Within r2SCAN, monoclinic YScO2F2 (space group P2_1, No. 4) is found to have a theoretical electronic band gap of 5.2 eV. monoclinic Ni7GeO12 (space group C2, No. 5) was studied in r2SCAN+U, where its maximum on-site magnetic moment equals 1.68 μB, its net magnetization equals 0.00 T and its lowest energy among non-FM spin configurations, referenced to FM equals -20 meV per magnetic atom. trigonal Be3AlN3 (space group P-31m, No. 162) was studied in HSE06, where its magnetization M equals 0.0 μB/atom. Within r2SCAN+U, rhombohedral tungsten(III) oxide (W2O3) (space group R-3c, No. 167) is found to have a magnetization M of 1.2 μB/atom. Within ensemble Monte Carlo (on r2SCAN's valleys corrected by HSE06), kesterite silver zinc tin sulfide (bands: hse06, direction: fastest, kelvin: 300, field: 100, length: 50) is found to have a transient electron drift velocity averaged over the initial 50 nm at 100 kV/cm of 2.61 10⁷ cm/s and a longitudinal electron mobility (∥ E, Monte Carlo) of 740 cm²/(V s). cubic KSrHfWO6 (space group F-43m, No. 216) was studied in r2SCAN+rVV10, where its ρ_calc equals 7.50 g cm⁻³, its energy relative to competing phases equals 40 meV/atom, its E_coh per atom equals 6.52 eV atom⁻¹ and its DOS at the Fermi level equals 0.21 per eV per atom. Within r2SCANh, NaLiSn2Te3 (space group P63mc) is found to have a theoretical min. direct gap of 1.53 eV and a ρ_calc of 5.13 g cm⁻³. the orthorhombic HfTaO3N (001) surface (space group Amm2, No. 38) was studied in r2SCAN, where its surface formation energy equals 1.3 J/m². NaPrSnSe3 (space group P3m1) was studied in HSE06 (remark: 4f levels left out), where its theoretical min. direct gap equals 2.18 eV and its theoretical band gap with SOC equals 1.60 eV. KTlIn2Se4 (space group I422) was studied in r2SCAN+rVV10, where its ρ_calc equals 5.90 g cm⁻³, its energy relative to competing phases equals -2 meV/atom and its E_coh per atom equals 3.31 eV atom⁻¹. Within r2SCAN, with independent particles, W2GeSi3 (space group P4mm) is found to have an imaginary part of the film's refractive index at 365 nm of 2.54 and a film n at 365 nm of 4.56. Within r2SCAN+U, orthorhombic NiGeO3 (space group Pbca, No. 61) is found to have a shear elastic modulus of 62 GPa and an elastic modulus of 162 GPa. Within r2SCAN+rVV10, for the best-conducting or the mean polarisation, rhombohedral Mg2PdAgGeSb (space group R3m, No. 160) is found to have a lowest plasmon energy for the most conductive or the average polarisation of 2.15 eV. Within r2SCANh, Ba3Nb5O14N (space group Pc) is found to have a volume per atom of 14 Å³ per atom. Within PBEsol, LaInTe (space group P4/nmm) is found to have a volume per atom of 30 Å³ per atom. rhombohedral Ba2Ni2Cu (space group R-3m, No. 166) (spin-orbit: if heavy) was studied in anisotropic Eliashberg theory in r2SCAN, where its superconducting transition temperature from anisotropic Eliashberg theory in r2SCAN, including any correction for spin-orbit coupling equals 0.0 K.